{"compound": "initially unpassivated niobium (110) surface with fluorine adsorbed to an areal density of 26.1 atoms/nm²", "system": "reaction HF(g) → F(surface) + 1/2 H2(g), 0.92 nm² surface cell", "method": "rev-vdW-DF2//r²SCAN+rVV10", "remark": "r2SCAN+rVV10 missed its lab check; a rebuilt layer, which a real surface needn't reach", "mean reaction energy (from zero up to this coverage) [eV]": -1.47}
{"compound": "initially bare Si0.5Ge0.5(100), with buckled dimers (p(2×2)), after adsorbing 1.6 O per nm²", "system": "reaction O(g) → O(surface), 1.23 nm² cell", "method": "rev-vdW-DF2//r²SCAN+rVV10", "remark": "r2SCAN+rVV10 missed its lab check on metals; a rebuilt layer, which a real surface needn't reach; one random arrangement of the alloy", "mean reaction energy (from zero up to this coverage) [eV]": -6.78}
{"compound": "β-Si3N4(10-10) (bare starting surface) after loss of 4.5 N/nm² and uptake of 3 Br per N lost", "system": "reaction N(surface) + 3/2 Br2(g) → 3 Br(surface) + 1/2 N2(g), 1.32 nm² surface cell", "method": "RPBE//r²SCAN+rVV10", "remark": "not checked against measurements; a rebuilt layer, which a real surface needn't reach", "mean reaction energy (from zero up to this coverage) [eV]": -3.66}
{"compound": "F adsorbed on clean GaAs(110), coverage 11.8 nm⁻²", "system": "reaction 1/2 F2(g) → F(surface), 1.35 nm² surface cell", "method": "r²SCAN+rVV10", "remark": "this method missed its lab check on metals; a rebuilt layer, which a real surface needn't reach", "mean reaction energy (from zero up to this coverage) [eV]": -3.53, "mean reaction energy (from 8.9 per nm² up to this coverage) [eV]": -3.48}